We ran DFT-PBE on ordered Ge<sub>0.5</sub>Si<sub>2.5</sub>N<sub>4</sub> (Pm, monoclinic) (+1.5% biaxial strain parallel to (001)) and found that its conduction-band effective mass is 0.46 m₀. We ran LAK on cadmium chromate (I4<sub>1</sub>/amd, tetragonal) and found that its conduction-band effective mass is 5.78 m₀. When lithium hexafluorophosphate (R-3, rhombohedral) (+3% biaxial strain parallel to (0001)) is calculated with DFT-PBEsol, the conduction-band effective mass is 0.81 m₀. We ran DFT-r2SCAN on InGa3As4 (P3m1) and found that its conduction-band effective mass is 0.04 m₀. When Zr<sub>4</sub>GeO<sub>10</sub> (Immm, orthorhombic) is calculated with DFT-r2SCAN (remark: doubtful), the conduction-band effective mass is 1.12 m₀. We ran BLYP on Sr<sub>3</sub>AsSb (Pm-3m, cubic) (under an applied pressure of 2 GPa) (remark: doubtful: the gap is so narrow that the bands may be inverted) and found that its conduction-band effective mass is 0.03 m₀. We ran vdW-DF-C09 on monoclinic potassium hexabromostannate (-1% biaxial strain parallel to (001)) and found that its conduction-band effective mass is 0.60 m₀. When ordered Na<sub>3</sub>OBr<sub>0.5</sub>I<sub>0.5</sub> (P4/mmm, tetragonal) is calculated with DFT (LDA), the conduction-band effective mass is 0.27 m₀. We ran DFT-PBEsol on ordered Hf<sub>0.5</sub>Zr<sub>0.25</sub>Ti<sub>0.25</sub>O<sub>2</sub> (Cm, monoclinic) (-3% equibiaxial strain in (010), other strain components zero) and found that its conduction-band effective mass is 0.83 m₀. We ran DFT-PBE on an isolated sheet of tin disulfide (in-plane strain: +4%, biaxial) and found that its conduction-band effective mass is 0.43 m₀. When Y<sub>3</sub>Sc<sub>4</sub>AlN<sub>8</sub> (Pm, monoclinic) is calculated with DFT-PBE (remark: doubtful: the gap is so narrow that the bands may be inverted), the conduction-band effective mass is 0.23 m₀. When ScB<sub>4</sub>N<sub>5</sub> (R3m, rhombohedral) is calculated with DFT-PBE, the conduction-band effective mass is 2.76 m₀. When an isolated sheet of ordered ZrS<sub>1.5</sub>Se<sub>0.5</sub> (in-plane strain: +0.8%, biaxial) is calculated with GFN1-xTB (tight binding) (remark: doubtful), the conduction-band effective mass is 5.57 m₀. When ordered AlTe<sub>0.5</sub>Se<sub>0.5</sub> (R3m, rhombohedral) is calculated with r2SCAN+D3(BJ) (remark: doubtful), the conduction-band effective mass is 0.42 m₀. When lithium aluminate (P4<sub>1</sub>2<sub>1</sub>2, tetragonal) (+0.5% biaxial strain parallel to (001)) is calculated with DFT-PBEsol, the conduction-band effective mass is 0.47 m₀. When an isolated sheet of BiSbS<sub>3</sub> is calculated with PBEsol+D3(BJ), the conduction-band effective mass is 0.15 m₀. We ran DFT (LDA) on SnTeO<sub>4</sub> (Cmmm, orthorhombic) and found that its conduction-band effective mass is 0.44 m₀. When Sc<sub>3</sub>Zn<sub>2</sub>InO<sub>8</sub> (Cm, monoclinic) (+1.5% biaxial strain parallel to (010)) is calculated with DFT-PBE, the conduction-band effective mass is 0.32 m₀. We ran DFT-r2SCAN on MgS (P63mc) and found that its conduction-band effective mass is 0.28 m₀. We ran r2SCAN+rVV10 on tetragonal lead tin fluoride and found that its conduction-band effective mass is 0.65 m₀. When Sr<sub>2</sub>HfPbO<sub>6</sub> (I4/m, tetragonal) is calculated with DFT-PBEsol, the conduction-band effective mass is 0.40 m₀. We ran DFT-r2SCAN on AlAgSTe (Pmm2, orthorhombic) and found that its conduction-band effective mass is 0.20 m₀. When ordered Sn<sub>0.5</sub>Si<sub>0.5</sub>Se<sub>2</sub> (I-4, tetragonal) is calculated with DFT-r2SCAN, the conduction-band effective mass is 0.81 m₀. We ran DFT-PBE on AlInGaN<sub>3</sub> (I4mm, tetragonal) (in the ScInGaN<sub>3</sub> lattice) (remark: doubtful) and found that its conduction-band effective mass is 0.29 m₀.